crystal; space group; system; theory; remark; result
α-Al2O3; R-3c, #167; Hf_{Al}–Si_{Al} pair, charge -1, spin 1/2, about C3 symmetry, nucleus: Al with 6 O at 1.84 to 1.99 Å, 3.23 Å from the atom with the most spin, mean of 3 alike; DD-PBE0 on HSE06 geometries; this charge is never the stable one; "²⁷Al nuclear quadrupole coupling constant (NQCC) -3.44 MHz; local spin population from Voronoi analysis -0.001 electrons"
pristine Ru(0001) slab; -; "band of the symmetric stretch of H bonded to B and Ru (the higher in wavenumber of 2 such; one mode per cell) at the reacting site after the step BH3 → BH2* + H*, 1.0 nm² cell"; rev-vdW-DF2; "not checked against measurements; the product may have lower forms"; infrared intensity per cell for polarization perpendicular to the surface 0.0 km/mol
bare β-Si3N4(0001); -; "C atom (bonded to 2 H, N and C; C-N 1.52 Å, C-C 1.52 Å; one of 3 alike) of intact adsorbed SiH2(NEt2)2, coverage 0.67 per nm²"; r2SCAN ΔSCF on r2SCAN+rVV10 geometries; "not checked against measurements; the surface is metastable, as it has a lower form; partly dissociated, with a bond stretched by over 18%; at best metastable, as a reacted form is lower"; "core-level C 1s binding-energy shift relative to C bonded to 2 H, N and C in gaseous SiH2(NEt2)2 0.31 eV; initial-state part of the C 1s shift (relative to C bonded to 2 H, N and C in gaseous SiH2(NEt2)2) 1.47 eV; final-state (screening) part of the C 1s shift (relative to C bonded to 2 H, N and C in gaseous SiH2(NEt2)2) -1.16 eV"
In-Ga-O in the amorphous phase (In:Ga at. ratio 3:1); -; "O atom (bonded to 3 In and 1 Ga; 3.64 Å from the defect) at interstitial H (charge -1; as H on metal; nearest metals Ga at 1.7 Å, In at 2.0 Å, Ga at 2.6 Å, In at 3.6 Å and Ga at 3.7 Å)"; HSE06 on r2SCAN geometries; "such values missed their lab check; a learned potential made the glass; usually not the lowest form at this charge"; oxygen-17 quadrupolar coupling C_Q 1.69 MHz
gaseous TaI; -; name: tantalum monoiodide; binary-encounter-Bethe (BEB) theory on G0W0 levels//ωB97X-D3(BJ); "not checked against measurements; a ground state's spin is unsure"; "total ionisation cross section σ_ion for 8 eV electrons 0.340 Å²; total ionisation cross section σ_ion for 10 eV electrons 1.48 Å²; total ionisation cross section σ_ion for 12 eV electrons 3.42 Å²; total ionisation cross section σ_ion for 15 eV electrons 6.09 Å²; total ionisation cross section σ_ion for 20 eV electrons 9.09 Å²; total ionisation cross section σ_ion for 30 eV electrons 12.1 Å²"
amorphous InGaZnO4 with 6.9 OH per nm²; -; "C atom (in a molecule with no bond to the surface; bonded to 3 H and Si; one of 6 alike) of intact adsorbed SiMe3(NHSiMe3), coverage 0.86 per nm²"; HSE06 ΔSCF on r2SCAN+rVV10 geometries; "not checked against measurements; one small patch, and a learned potential made the glass; the surface is metastable, as it has a lower form"; core-level C 1s binding-energy shift (relative to C bonded to 3 H and Si in gaseous SiMe3(NHSiMe3)) -0.27 eV
Ni; Fm-3m; free-standing 0.49 nm thick (110) film, 4 atomic layers, 300 K, current along [001]; RPBE on rescaled PBEsol geometries; not checked against measurements; "ballistic electrical conductance per unit transverse length 8.09 G₀/nm; ballistic Landauer conductance per cross-sectional area G/A 1.25 ×10¹⁵ S/m²; ballistic conductance per area normalized to the bulk value 0.707; σ/σ_bulk in the constant relaxation time approximation with τ = τ_bulk 0.704; majority-spin fraction of the ballistic conductance 36 %"
AlSc; Pm-3m, #221; vacancy-assisted hafnium migration, on Sc's site, paired with a vacancy of Sc; PBEsol on r2SCAN geometries; not checked against measurements; solute–vacancy binding energy (positive = attractive) 0.05 eV
reaction Co(iPr-dad)2* → Co(iPr-dad)* + iPr-dad* on Co/Si-terminated CoSi(100) precovered with 2.6 CH3 per nm²; -; 1.56 nm² cell, iPr-dad: 1,4-diisopropyl-1,4-diazabutadiene; rev-vdW-DF2; "this method missed its lab check on clean surfaces' barriers; any barrier to entering the layer is left out; no saddle, and the path may rise further"; apparent activation energy along the proposed path, relative to the reactant in the gas phase -0.03 eV
In-Zn-O in the amorphous phase (In:Zn at. ratio 2:1); -; "O atom (bonded to 1 In and 3 Zn; 2.87 Å from the defect) at interstitial H (charge -1; as a hydroxyl; nearest metals Zn at 2.5 Å, Zn at 2.6 Å, Zn at 2.6 Å, In at 2.7 Å and In at 2.8 Å)"; LAK on r2SCAN geometries; "such values missed their lab check; a learned potential made the glass; it may ionize in a larger cell; metals trap two of the electrons, and in HSE06 such forms are almost never as stable as charge +1"; oxygen-17 quadrupolar coupling C_Q -2.12 MHz
clean wurtzite ZnO(10-10); -; ordered monolayer of the phosphonic acid C2H7O3P (R-PO(OH)2 → RPO3H* + H*, R = ethyl, H* on a surface anion); r2SCAN+rVV10 on rev-vdW-DF2 geometries; "this kind of calculation missed its lab check; at one density or more, a proton has passed between the heads, so the equation gives their average form; at one density or more, protons moved, so the layer isn't quite the equation's product"; surface coverage that minimizes the energy per molecule (out of 2.39, 2.98 and 3.98) 2.39 molecules/nm²
gaseous ZrC10ClH30N3Si2, the monomer of Zr2(hmds)2(NMe2)4Cl2; -; from the crystal with space group C2/c, 2 formula units per primitive cell; rev-vdW-DF2; -; molecular dipole moment 2.82 D
amorphous Hf2Si2O5N2; -; reaction Si-N + H2 → Si-H + H-N of one molecule with one Si-N bond, at one 1.68 Å bond picked for a low transition state, with the attacked Si bonded to 2 O and 2 N, and the leaving N to 2 Si and 1 Hf at angles of 121° and 128° to the bond; PBE0-D3(BJ) on r2SCAN+rVV10 geometries; "the same calculation in r2SCAN+rVV10 missed its lab check on reaction energies; a learned potential made the glass; other bonds change too; the search is unsure in glasses with a metal; the attacked bond doesn't fully break"; overall reaction energy from the free gas molecule and guest-free glass to the product (negative if downhill) 0.24 eV
cubic GaAs; -; Te_{As}–Va_{Ga} pair, net spin 1 μB at charge -1 and 0 μB at charge -2; DFT-HSE06; "from an extrapolated curve; such barriers missed their lab check, and real ones can be far lower"; "classical electron-capture energy barrier from the crossing of the configuration-coordinate curves, initial charge -1 0.24 eV; Marcus activation energy for electron capture by the defect in charge state -1 0.53 eV; Marcus-theory energy barrier to hole capture, initial charge -2 0.11 eV"
Pbcn-phase HfO2 with Ca and Ta substituting 3.12% and 6.25% of the cations, respectively; -; stress-free, one quasi-random Hf29Ta2CaO64 cell; HSE06 on r2SCAN+rVV10 geometries; not checked against measurements; calculated band gap (counting any defect levels) 5.87 eV
wurtzite AlN; P63mc; Ga on Al's site next to Hf on Al's site, charge -1; DFT-r2SCAN; -; "Bader atomic charge at a single N site (distance to defect centre: 2.0 Å) -2.20 e; Bader atomic charge at a single N site (distance to defect centre: 2.2 Å) -2.27 e; N Bader charge averaged over 2 atoms located 2.6 Å from the center of the defect -2.24 e; Al Bader charge averaged over 2 atoms located 2.7 Å from the center of the defect 2.41 e; Al Bader charge averaged over 2 atoms located 2.9 Å from the center of the defect 2.41 e; N Bader charge averaged over 2 atoms located 3.0 Å from the center of the defect -2.24 e"